First-principles data

When SnSiGe2 (space group Pmm2) (-1.6% uniaxial strain along [100]) is calculated with DFT (PBEsol), the E_strained − E_unstrained is 2.092 meV per atom and the applied uniaxial stress (σ > 0 for tension) is -1.736 GPa.

We ran DFT (PBEsol) on LiCu3TiTe4 (space group P-43m) (+4.5% equibiaxial strain in (111), other strain components zero) and found that its E_strained − E_unstrained is 27.00 meV per atom and its half-trace of the in-plane stress tensor (compression negative) is 3.614 GPa.

When Al4PAs3 (space group R3m) (-1% biaxial strain in the (0001) plane) is calculated with PET-OMAD-S (machine-learned potential), the E_strained − E_unstrained is 2.178 meV per atom and the half-trace of the in-plane stress tensor (compression negative) is -1.588 GPa.

We ran DFT (PBEsol) on lithium niobite (LiNbO2) (under uniaxial strain of -2% in the [11-20] direction) and found that its E_strained − E_unstrained is 5.011 meV per atom and its applied uniaxial stress (σ > 0 for tension) is -8.645 GPa.

When Hg3ZnS2Te2 (space group Pmm2) (+1.2% biaxial strain in the (001) plane) is calculated with DFT (PBEsol), the E_strained − E_unstrained is 1.174 meV per atom and the half-trace of the in-plane stress tensor (compression negative) is 0.557 GPa.

When Cd2ZnSeTe2 (space group I-4m2) (shear strain of +3.6% between the [001] and [100] directions) is calculated with DFT (PBEsol), the E_strained − E_unstrained is 2.883 meV per atom and the shear component of the stress tensor is 0.855 GPa.

We ran SevenNet-l3i5 (machine-learned potential) on 10H-silicon carbide (space group P3m1) (under uniaxial strain of +1% in the [0001] direction) and found that its E_strained − E_unstrained is 1.369 meV per atom and its applied uniaxial stress (σ > 0 for tension) is 4.161 GPa.

When MgLaCuP2 (space group P3m1) (-2.4% equibiaxial strain in (11-20), other strain components zero) is calculated with OFR2, the E_strained − E_unstrained is 15.33 meV per atom and the half-trace of the in-plane stress tensor (compression negative) is -5.234 GPa.

We ran rSCAN on Ga4B2As3Sb3 (space group P3m1) (+1.5% equibiaxial strain in (0001), other strain components zero) and found that its E_strained − E_unstrained is 4.994 meV per atom and its half-trace of the in-plane stress tensor (compression negative) is 2.252 GPa.

We ran r2SCAN meta-GGA on BaZrAsPO8 (space group Cm) ((001) plane strained biaxially by -0.8%) and found that its E_strained − E_unstrained is 0.766 meV per atom and its half-trace of the in-plane stress tensor (compression negative) is -0.990 GPa.

When ScAuAg (space group I4mm) (+2% uniaxial strain along [110], other dimensions held) is calculated with PET-MAD-S 1.6 (machine-learned potential), the E_strained − E_unstrained is 4.228 meV per atom and the applied uniaxial stress (σ > 0 for tension) is 3.536 GPa.

We ran DFT (PBEsol) on β-mercuric sulfide (space group F-43m) (+3% equibiaxial strain in (001), other strain components zero) and found that its E_strained − E_unstrained is 16.37 meV per atom and its half-trace of the in-plane stress tensor (compression negative) is 3.270 GPa.

When Au2AgIn2Sn (space group P-4m2) (-2.25% equibiaxial strain in (001), other strain components zero) is calculated with HSE12s (remark: doubtful), the E_strained − E_unstrained is 13.33 meV per atom.

We ran DFT (PBEsol) on ordered Sn0.5Ge0.5 (space group P3m1) ((11-20) plane strained biaxially by -0.75%) and found that its E_strained − E_unstrained is 1.035 meV per atom and its half-trace of the in-plane stress tensor (compression negative) is -0.791 GPa.

When Hf3PtSe8 (space group P-3m1) (-0.8% biaxial strain in the (0001) plane) is calculated with rVV10, the E_strained − E_unstrained is 1.377 meV per atom and the half-trace of the in-plane stress tensor (compression negative) is -1.120 GPa.

When ordered ZnGePSb0.5As0.5 (space group P1) ((001) plane strained biaxially by +2.4%) is calculated with r2SCAN meta-GGA, the E_strained − E_unstrained is 8.761 meV per atom and the half-trace of the in-plane stress tensor (compression negative) is 2.512 GPa.

When ordered Al0.6Ga0.4Sb0.4As0.6 (space group Cm) ((001) plane strained biaxially by +0.5%) is calculated with r2SCAN meta-GGA, the E_strained − E_unstrained is 0.489 meV per atom and the half-trace of the in-plane stress tensor (compression negative) is 0.618 GPa.

When VPt (space group P4/mmm) (+2% biaxial strain in the (001) plane) is calculated with PET-OMat-S (machine-learned potential), the E_strained − E_unstrained is 13.23 meV per atom and the half-trace of the in-plane stress tensor (compression negative) is 7.231 GPa.

When Hf4RhIn (space group P4/mmm) ((001) plane strained biaxially by +2.4%) is calculated with HSE06 hybrid DFT (remark: doubtful), the E_strained − E_unstrained is 7.686 meV per atom.

We ran DFT (PBEsol) on triclinic CaGe2O5 ((100) plane strained biaxially by -2%) (remark: doubtful: two programs disagree under PBEsol) and found that its E_strained − E_unstrained is 8.244 meV per atom.

When NaLi2AgI4 (space group I-42m) (-4.5% [110] uniaxial strain, lateral dimensions fixed) is calculated with r²SCAN+D4, the E_strained − E_unstrained is 5.382 meV per atom and the applied uniaxial stress (σ > 0 for tension) is -1.108 GPa.

When InCl2Br (space group C2/m) (shear strain of +1.5% between the [010] and [001] directions) is calculated with r²SCAN+D3(BJ), the E_strained − E_unstrained is 0.156 meV per atom and the shear component of the stress tensor is 0.118 GPa.

When I8BrCl3 (space group P1) (-2.25% biaxial strain in the (100) plane, other dimensions held) is calculated with r²SCAN+D3(BJ), the E_strained − E_unstrained is 2.771 meV per atom and the half-trace of the in-plane stress tensor (compression negative) is -0.532 GPa.

We ran bond-order (force field) on cadmium selenide (CdSe) (space group P4_2/mnm) (shear strain of +2.4% between the [110] and [001] directions) and found that its E_strained − E_unstrained is 0.808 meV per atom and its shear component of the stress tensor is 0.368 GPa.

When monoclinic zirconium molybdate (space group C2/c) (under uniaxial strain of -0.8% in the [010] direction) is calculated with r2SCAN meta-GGA, the E_strained − E_unstrained is 0.159 meV per atom and the applied uniaxial stress (σ > 0 for tension) is -0.465 GPa.

When In7N2P4As (space group R3m) (under uniaxial strain of -2.25% in the [11-20] direction) is calculated with r²SCAN+D4, the E_strained − E_unstrained is 3.261 meV per atom and the applied uniaxial stress (σ > 0 for tension) is -2.083 GPa.

We ran r²SCAN+D3(BJ) on ordered YInSe2.5S0.5 (space group Cm) (under uniaxial strain of -4.5% in the [001] direction) and found that its E_strained − E_unstrained is 10.11 meV per atom and its applied uniaxial stress (σ > 0 for tension) is -2.343 GPa.

When lithium indium telluride (LiInTe2) (space group P-3m1) (under uniaxial strain of +0.75% in the [11-20] direction) is calculated with r2SCAN meta-GGA, the E_strained − E_unstrained is 0.248 meV per atom and the applied uniaxial stress (σ > 0 for tension) is 0.381 GPa.

We ran DFT (PBEsol) on Na4H2O2BrCl (space group Pm) (under uniaxial strain of -3% in the [010] direction) and found that its E_strained − E_unstrained is 2.711 meV per atom and its applied uniaxial stress (σ > 0 for tension) is -1.855 GPa.

When CdSnZn2Te4 (space group I-4) (under uniaxial strain of -1.5% in the [001] direction) is calculated with vdW-DF2, the E_strained − E_unstrained is 0.441 meV per atom and the applied uniaxial stress (σ > 0 for tension) is -0.218 GPa.

We ran SevenNet-l3i5 (machine-learned potential) on TaW5 (space group Cmmm) (under uniaxial strain of -3.6% in the [001] direction) and found that its E_strained − E_unstrained is 15.75 meV per atom and its applied uniaxial stress (σ > 0 for tension) is -8.528 GPa.

We ran r2SCAN meta-GGA on ordered SnS0.4Se0.4Te0.2 (space group R3m) ((10-10) plane strained biaxially by -2.4%) (remark: doubtful: the cell's symmetry or starting geometry may have kept it from a lower structure) and found that its E_strained − E_unstrained is 8.787 meV per atom and its half-trace of the in-plane stress tensor (compression negative) is -0.963 GPa.